Calculated properties

At the PET-MAD-S 1.6 (machine-learned potential) level, HfTi3N2 (space group Imma) shows a highest Γ-point phonon frequency of the simulation cell of 627.1 cm-1 and a ΔH_mix relative to Ti2N (P42/mnm) and Hf2N (P42/mnm) of 31.89 meV atom⁻¹.
According to PET-MAD-S 1.6 (machine-learned potential), InPdY (space group P-62m, #189) has a highest Γ-point phonon frequency of the simulation cell of 163.6 cm-1.
At the rigid-ion Morse (force field) level, SiO2 (space group Ama2) (remark: doubtful) shows a highest Γ-point phonon frequency of the simulation cell of 1134 cm-1.
According to HSE06 hybrid DFT, AgCu2RbSeTe (space group Cm, #8) has a highest Γ-point phonon frequency of the simulation cell of 297.4 cm-1 and a ΔH_mix relative to RbCu3TeSe (P3m1) and RbAg3TeSe (P3m1) of -4.39 meV atom⁻¹.
At the DFT (PBEsol) level, CN2Ni (space group P-6m2, #187) (at 4 GPa) shows a highest Γ-point phonon frequency of the simulation cell of 1965 cm-1 and a maximum spin magnetic moment on a single atom of 0.000 Bohr magnetons.
At the r2SCAN meta-GGA level, CsHK2Te (space group P4/mmm, #123) shows a highest Γ-point phonon frequency of the simulation cell of 902.0 cm-1.
According to PET-OMat-S (machine-learned potential), ScInGeAl (space group P-1) has a highest Γ-point phonon frequency of the simulation cell of 264.1 cm-1.
At the r2SCAN meta-GGA level, BeHSbSr (space group P3m1, #156) shows a highest Γ-point phonon frequency of the simulation cell of 1509 cm-1.